Computed values

With DFT-r2SCAN, we obtain for a Zn atom (bonded to 4 O; to 5 O without the defect; 2.67 Å from the defect) at an O vacancy (charge 0; the missing O was bonded to 2 Ga and 1 Zn; nearest metals Ga at 2.3 Å, Zn at 2.7 Å, Ga at 3.1 Å, Ga at 3.2 Å and Zn at 3.5 Å) in amorphous InGaZnO4 (remark: not checked against measurements; a learned potential made the glass; includes a lasting rearrangement of the glass; with the core hole its sign may differ) an initial-state chemical shift of the Zn 1s binding energy from its mean in the defect-free film of -0.04 eV and an initial-state ΔBE(Zn 1s) vs. the same atom without the defect of -0.08 eV.